DFT results

| Crystal | Case | Method | Remark | Dispersion (1 s.d.) of indium 3d core-level shifts among the 12 such sites occupied by indium [eV] |
|---|---|---|---|---|
| a-InGaZnO4 at a low density of 4.75 g/cm³ | metal atom (of those within 4 Å) whose 1s level changes most at an O vacancy (charge +2) | LAK ΔSCF on r2SCAN geometries | not checked against measurements; a learned potential made the glass; some sites aren't minima in HSE06; some sites include a lasting rearrangement of the glass | 0.31 |